DFT results

Formula; Symmetry; Theory; Result
tetragonal CsK2NbO4; #121; r²SCAN + SOC; "valence-band spin splitting 0.00 meV; conduction-band spin splitting 0.00 meV"
orthorhombic Cs2Se5; #19; r²SCAN + SOC; "valence-band spin splitting 22 meV; linear spin-splitting coefficient for holes 0.23 eV Å; conduction-band spin splitting 20 meV; linear spin-splitting coefficient of the conduction band 0.15 eV Å"
monoclinic MgTe3O8; #15; r²SCAN + SOC; "valence-band spin splitting 0.00 meV; linear spin-splitting coefficient for holes 0.00 eV Å; conduction-band spin splitting 0.00 meV; linear spin-splitting coefficient of the conduction band 0.00 eV Å"
Ba2HfTiN4; P4mm; r²SCAN + SOC; "valence-band spin splitting 0.00 meV; conduction-band spin splitting 0.00 meV; linear spin-splitting coefficient of the conduction band 0.05 eV Å"
BaUZrO6; P-31c; r²SCAN + SOC; "valence-band spin splitting 0.00 meV; linear spin-splitting coefficient for holes 0.00 eV Å; conduction-band spin splitting 0.00 meV; linear spin-splitting coefficient of the conduction band 0.00 eV Å"
monoclinic K5SrNbP4; #9; r²SCAN + SOC; "valence-band spin splitting 4 meV; conduction-band spin splitting 5 meV"
monoclinic Sr5N2Se2; #12; r²SCAN + SOC; "valence-band spin splitting 0.00 meV; linear spin-splitting coefficient for holes 0.00 eV Å; conduction-band spin splitting 0.00 meV; linear spin-splitting coefficient of the conduction band 0.00 eV Å"
rhombohedral Hg2SnCl2; #166; r²SCAN + SOC; "valence-band spin splitting 0.00 meV; linear spin-splitting coefficient for holes 0.00 eV Å; conduction-band spin splitting 0.00 meV; linear spin-splitting coefficient of the conduction band 0.00 eV Å"
triclinic Ag14Sn2Te9; #2; r²SCAN + SOC; "valence-band spin splitting 0.00 meV; linear spin-splitting coefficient for holes 0.00 eV Å; conduction-band spin splitting 0.00 meV; linear spin-splitting coefficient of the conduction band 0.00 eV Å"
tetragonal Zr3Ni4Bi2Sb2; #121; r²SCAN + SOC; "valence-band spin splitting 7 meV; linear spin-splitting coefficient for holes 0.12 eV Å; conduction-band spin splitting 0.00 meV"
orthorhombic CsAg2Br3; #63; r²SCAN + SOC; "valence-band spin splitting 0.00 meV; linear spin-splitting coefficient for holes 0.00 eV Å; conduction-band spin splitting 0.00 meV; linear spin-splitting coefficient of the conduction band 0.00 eV Å"
tetragonal Ag2ScInSe4; #82; r²SCAN + SOC; "valence-band spin splitting 29 meV; conduction-band spin splitting 0.00 meV"
cubic (N2H6)Cl2; #205; r²SCAN + SOC; "valence-band spin splitting 0.00 meV; linear spin-splitting coefficient for holes 0.00 eV Å; conduction-band spin splitting 0.00 meV; linear spin-splitting coefficient of the conduction band 0.00 eV Å"
Na3NpZr2N6; C2/m; r²SCAN + SOC; "valence-band spin splitting 0.00 meV; linear spin-splitting coefficient for holes 0.00 eV Å; conduction-band spin splitting 0.00 meV; linear spin-splitting coefficient of the conduction band 0.00 eV Å"
orthorhombic TlPO2F2; #63; r²SCAN + SOC; "valence-band spin splitting 0.00 meV; linear spin-splitting coefficient for holes 0.00 eV Å; conduction-band spin splitting 0.00 meV; linear spin-splitting coefficient of the conduction band 0.00 eV Å"
LiGaPo2; I-42d; r²SCAN + SOC; "valence-band spin splitting 5 meV; linear spin-splitting coefficient for holes 0.35 eV Å; conduction-band spin splitting 7 meV; linear spin-splitting coefficient of the conduction band 0.63 eV Å"